Simulation summary

[DFT (r2SCAN)] Ag₄SO₄Te (space group P2₁3, no. 198): E_f = -0.75 eV per atom
[DFT (r2SCAN)] Pb₃ZnNb₂O₉ (lead zinc niobate) (space group Cm, no. 8): E_f = -2.12 eV per atom
[DFT (PBEsol)] TlTh₂ (space group I4/mcm, no. 140): E_f = -0.10 eV per atom
[DFT (r2SCAN)] Ti₄N (space group C2/m, no. 12): E_f = -0.86 eV per atom
[r²SCAN+U] Mn₂VO₇P (space group Cm, no. 8): E_f = -2.41 eV per atom
[vdW-DF-cx] GeSb2S4 (space group R3m): E_f = -0.25 eV per atom
[DFT (r2SCAN)] SnGaSr (space group P6₃/mmc, no. 194): E_f = -0.64 eV per atom
[r²SCAN+rVV10] SnTi₃ (space group Pm3̄m, no. 221): E_f = -0.32 eV per atom